First-principles data

With HSE06 on r²SCAN geometries, we obtain for a Zn atom (bonded to 4 O; 3.81 Å from the defect) at interstitial H (charge -1; as H on metal; nearest metals Zn at 1.7 Å, In at 1.8 Å, Zn at 2.9 Å, Ga at 3.2 Å and In at 3.4 Å) in amorphous InGaZnO4 quenched at 270 K/ps (remark: such values missed their lab check; a learned potential made the glass; usually not the lowest form at this charge; includes a lasting rearrangement of the glass) a quadrupole coupling C_Q of ⁶⁷Zn of -19.4 MHz.